At the HISS level, a thin (100)-oriented layer of Ta4WC5 (about 14 Å thick ({211} on the underlying cubic axes), with V for the outermost Ta) shows a calculated band gap of 0.00 eV.
At the HSE06 level, a neutral Te monovacancy (VTe) (site 2 of 3) in ordered W0.5Mo0.5S1.25Te0.75 (space group #6) (24-atom cell, from the pure elements) (remark: doubtful: it includes the strain energy of another functional's geometry) shows a formation enthalpy of 2.62 eV.
According to PBEsol, a neutral Te vacancy (site 2 of 2) in Cd6SSe3Te2 (space group Cm) (24-atom cell) has a calculated maximum gap around the Fermi energy of 0.741 eV and a calculated electronic gap between occupied and empty levels of 0.741 eV.
At the r2SCAN level, Sn incorporated on the P sublattice (SnP) (next to 3 Ga and 1 In) in ordered In0.5Ga0.5P0.375As0.625 (space group #156) (1 in 9) shows a unit-cell parameter a of 4.104 Å, a lattice parameter c of 27.32 Å, an average distance from the dopant site to its 4 nearest neighbors of 2.658 Å and a per-atom volume change ΔV/V0 of 1.294 %.
At the OFR2 level, Rb incorporated on the Fr sublattice (RbFr) in Fr2MoAgBr6 (space group #225) (1 in 8) (remark: doubtful: it includes the strain energy of another functional's geometry) shows a substitution energy E_sub of 0.15 eV.
At the PBEsol level, ordered ZnGeSb1.5As0.5 (space group #5) shows an atomic volume of 26.6 Å^3/atom.
According to r2SCAN, Si incorporated on the As sublattice (SiAs) in monazite-type lanthanum orthoarsenate (space group #14) (1 in 4) (remark: doubtful: two programs disagree under PBEsol) has a substitution energy E_sub of -2.24 eV.
At the r²SCAN+D3(BJ) level, SnSSe (space group #26) (remark: doubtful: two programs disagree under rev-vdW-DF2) shows a lattice parameter c of 12.22 Å.
According to HSE12s+SOC, WInO4 (space group #14) has a DOS near EF (about ±0.4 eV) of 0.272 states/eV per atom.
According to r2SCAN, Y3ScIr4 (space group P4/mmm) has a heat of formation of -0.92 eV atom⁻¹.
At the r²SCAN+rVV10 level, RhPtGe (space group #216) shows a DOS near EF (about ±0.4 eV) of 0.332 states/eV per atom.
According to SevenNet-0 (machine-learned potential), wolframite-type ScTaO4 (space group P2/c) has an atomic volume of 12.0 Å^3/atom.
According to HSE06, a thin (11-20)-oriented layer of sodium titanium disulfide (NaTiS2) (about 10 Å thick, with K for the outermost Na) has a calculated band gap of 0.00 eV.
According to SG4, Mo incorporated on the Nb sublattice (MoNb) in MgNbPd6 (space group #123) (1 in 4) (remark: doubtful) has a DOS near EF (about ±0.4 eV) of 0.543 states/eV per atom.
According to HSE06, the (110) surface of ordered Sn0.5Si1.5GeC (space group #42) (12.3 Å film) has a calculated band gap of 0.64 eV.
According to r2SCAN, the (100) surface of BaInP (space group #62) (3.8 Å film) has a surface formation energy of 0.56 J m⁻².
At the PET-OMat-S (machine-learned potential) level, ordered PbS0.25Se0.5Te0.25 (space group #160) shows a bulk modulus B0 of 43 GPa.
At the r2SCAN level, Sb incorporated on the Se sublattice (SbSe) (site 2 of 3) in Cd5HgSSe5 (space group #146) (1 in 20) shows a unit-cell parameter a of 7.516 Å, a lattice parameter c of 21.05 Å, an average distance from the dopant site to its 4 nearest neighbors of 2.800 Å and a per-atom volume change ΔV/V0 of 0.907 %.
According to vdW-DF2, a 2D sheet of V2S (space group #129) (3 layers) has a DOS near EF (about ±0.2 eV) of 0.734 states/eV per atom.
According to r2SCAN, GeBi2S2Te2 (space group #160) (remark: doubtful: it includes the strain energy of another functional's geometry) has a heat of formation of -0.22 eV atom⁻¹.
At the HSE06 level, WNi6Ga (space group #123) shows a DOS near EF (about ±0.4 eV) of 0.528 states/eV per atom.
At the MS-B86bl level, a neutral Cd interstitial (Cd_i) in MgCdZn4O6 (space group #143) (36-atom cell, from the pure elements) (remark: doubtful: it includes the strain energy of another functional's geometry) shows a formation enthalpy of 4.61 eV.
According to LDA, the (100) surface of Ga4GeSb2Te (space group #121) (9.0 Å film) has an IP of 4.38 eV.
At the mBEEF level, HfTa2Nb2C5 (space group #166) shows a DOS near EF (about ±0.4 eV) of 0.282 states/eV per atom.